DFT results

At the B3LYP-D4/C-PCM with 12 explicit outer waters level, [Cu(NH$_2$OH)$_2$]+ in aqueous media (linear, singlet, ligand bound by 2 amine N, protonated at O on N ×2; ligand, in any protonation state: hydroxylamine) shows an average bond distance between Cu and the amine N of the ligand of 1.938 Å, a number of H-bonds donated to outer-shell waters of 3 and a H-bond count with outer waters (solute as acceptor) of 3.
According to B3LYP-D4/C-PCM with 12 explicit outer waters, the neutral complex [Cu(C$_5$H$_8$NO$_2$)(H$_2$O)] in water (T-shaped, singlet, ligand bound by 1 amine N and 1 carboxyl O; ligand, in any protonation state: L-prolinate) has an average bond distance between Cu and the amine N of the ligand of 1.958 Å, an average Cu–O(carboxyl) bond length of 2.312 Å, a mean copper–oxygen distance for inner-sphere water ligands of 1.926 Å, a number of H-bonds donated to outer-shell waters of 3 and a H-bond count with outer waters (solute as acceptor) of 4.
According to B3LYP-D4/C-PCM with 12 explicit outer waters, the neutral complex [Cu(C$_3$H$_6$NO$_3$)(H$_2$O)$_2$] in water (T-shaped, singlet, ligand bound by 1 amine N, protonated at alcohol O; ligand, in any protonation state: L-serinate) has an average bond distance between Cu and the amine N of the ligand of 1.981 Å, a mean copper–oxygen distance for inner-sphere water ligands of 2.136 Å, a number of H-bonds donated to outer-shell waters of 3 and a H-bond count with outer waters (solute as acceptor) of 7.
According to B3LYP-D4/C-PCM with 12 explicit outer waters, [Cu(C$_2$H$_7$NO)$_2$]+ in aqueous media (linear, singlet, ligand bound by 2 amine N, protonated at alcohol O ×2; ligand, in any protonation state: ethanolamine) has an average bond distance between Cu and the amine N of the ligand of 1.935 Å, a number of H-bonds donated to outer-shell waters of 3 and a H-bond count with outer waters (solute as acceptor) of 3.